Computed values

* SrCaF4 [P4/mmm]: r2SCAN meta-GGA mean electron mass 0.60 electron masses
* LiSrCuO2 [P2/c]: r2SCAN meta-GGA mean electron mass 0.66 electron masses